Calculated properties

bixbyite O3Sc2, interstitial Ti atom, under the most favourable growth conditions for the dopant, Δμ_Ti = 0 eV relative to the elemental phase / r2SCAN with HSE06 band edges (remark: a lower state may be missing; not checked against measurements) / defect formation energy of the +2 charge state for EF at the valence band edge -5.11 eV / defect formation energy of the +1 charge state for EF at the valence band edge -1.05 eV / defect formation energy of the 0 charge state for EF at the valence band edge 3.55 eV / defect formation energy of the -1 charge state for EF at the valence band edge 8.69 eV / defect formation energy of the -2 charge state for EF at the valence band edge 14.22 eV
indium-doped tetragonal ZrO2 (space group P42/nmc) with In on 6.25% of its cation sites and compensating vacancies on 1.56% of its O sites, εxx = εyy = -2% referred to the polar phase's (001) plane, this phase's own lowest-energy orientation, one SQS realization, Zr30In2O63 / HSE06 on r2SCAN+rVV10 geometries (remark: not checked against measurements) / HOMO offset relative to the polar Pca2_1 film, with levels aligned at the anions -0.09 eV / CBM position referenced to the CBM of the polar Pca21 film, using anion alignment 0.21 eV
B1 MgO, Re substituting for Mg, charge +3, spin 1, about D4h symmetry, nucleus: O with 1 Re at 2.02 Å and 5 Mg at 2.16 to 2.26 Å, 2.02 Å from the atom with the most spin, mean of 2 alike / r2SCAN on HSE06 geometries (remark: in a test radical the isotropic part was over 25% off the all-electron value) / ¹⁷O hyperfine coupling (Axx + Ayy + Azz)/3 -8.94 MHz / A_dip(¹⁷O) (A∥ = A_iso + 2A_dip) 4.79 MHz
ordered Hf0.5Zr0.5O2 (Pc, #7), Si substituting for Hf adjacent to N substituting for O, polar orthorhombic phase, Hf and Zr in alternate (001) planes, charge +2, spin 1/2, on the O site with 2 Hf and 2 Zr at a mean 2.19 Å, about C1 symmetry, nucleus: Hf with 7 O at 2.09 to 2.24 Å, 3.5 Å from the atom with the most spin / PBEsol on HSE06 geometries / Voronoi atomic spin population ρ 0.004 electrons
Si vacancy near the interface in a HfO2/SiO2/Si(001) stack, Si side of interface 1 (upper Si(001) face adjoining SiO2), depth 4.4 Å, site with 4 Si neighbors / HISS (remark: one site in one model; a nearby site is lower; a lower state of another sort isn't counted; the defect moves or rebonds away from this site; the same calculation in HSE06 missed its lab check) / Fermi energy relative to the Si VBM at which charge states -1 and -2 are equally stable 1.39 eV
w-AlN, Hf substituting for Al adjacent to Hf substituting for Al, charge +1, spin 1/2, about Cs symmetry, nucleus: N with 3 Al at 1.88 to 1.89 Å and 1 Hf at 2.08 Å, 2.08 Å from the atom with the most spin, mean of 2 alike / HSE06 / ¹⁴N HFC principal value Aii (lowest in magnitude) 6.17 MHz / intermediate-magnitude principal value of the ¹⁴N hyperfine tensor 6.26 MHz / largest-magnitude principal value of the ¹⁴N hyperfine tensor 10.6 MHz / core contribution to A_iso(¹⁴N) -1.10 MHz
amorphous multicomponent oxide with In, Ga and Zn cations in a mole ratio of 1:4:1, Ga atom (bonded to 4 O; 3.00 Å from the defect) at an O vacancy (charge +2; the missing O was bonded to 1 In and 2 Ga; nearest metals Ga at 2.1 Å, In at 2.1 Å, Ga at 2.6 Å, Ga at 3.0 Å and In at 3.5 Å) / r²SCAN (remark: not checked against measurements; a learned potential made the glass; without the cell's charged background, about 0.2 eV higher per unit of positive charge; with the core hole its sign may differ) / Ga 1s binding energy shift in the initial-state approximation, relative to the Ga mean in the pristine film -0.19 eV / initial-state chemical shift of the Ga 1s XPS binding energy from the same atom's defect-free value -0.04 eV
wurtzite GaN, Zn substituting for Ga adjacent to Cd substituting for Ga, N↑ − N↓ equivalent to 2 μB at q = 0 and 1 μB at q = -1 / DD-r2SCAN / trap level Et − Ev (0/1-) 0.59 eV / trap depth Ec − Et (0/1-) 3.10 eV
2H-MoSe2 (P63/mmc), Bi on Mo's site / HSE06 / nearest-neighbour distance dNN of Bi (neighbour: Se), charge -2 2.75 Å / Bi off-site displacement, q = -2 0.16 Å
As vacancy near the interface of In0.5Al0.5As strained in-plane to the In0.5Ga0.5As(001) lattice, 9.5 Å into In0.5Ga0.5As from interface no. 2, site having 2 Ga and 2 In atoms as bonding partners / HSE06 (remark: one site in one model; one charge is only metastable; this method missed its lab check; includes rebonding) / ΔQ = (Σ mi ΔR_i²)^½ between charge states +3 and +1 18.0 amu^½ Å
V_O plus 2 N replacing 2 neighboring O, near the a-HfO2/a-SiO2 heterointerface, at a depth of 1.2 Å in amorphous HfO2 from interface 1 / r²SCAN (remark: one site in one model; a metastable level in HSE06; involves a charge at which two N have bonded as N2 or its anion; a nearby site is lower; a lower state of another sort isn't counted; the defect moves or rebonds away from this site; includes a wider rearrangement of the stack; an unsure charge correction; the same calculation in HSE06 missed its lab check) / (+4/+3) charge transition level above the a-HfO2 VBM 1.78 eV
non-crystalline In-Ga oxide of metal composition In:Ga = 3:1, In atom (bonded to 5 O and 1 H; to 6 O without the defect; 2.07 Å from the defect) at an O vacancy holding one H (charge +1; as H on metal; the missing O was bonded to 4 In; nearest metals In at 2.0 Å, In at 2.2 Å, In at 2.4 Å, In at 2.6 Å and In at 3.3 Å) / r²SCAN (remark: not checked against measurements; a learned potential made the glass; without the cell's charged background, about 0.2 eV higher per unit of positive charge; with the core hole its sign may differ) / In 1s binding energy shift in the initial-state approximation, relative to the In mean in the pristine film 0.76 eV / initial-state chemical shift of the In 1s XPS binding energy from the same atom's defect-free value 0.30 eV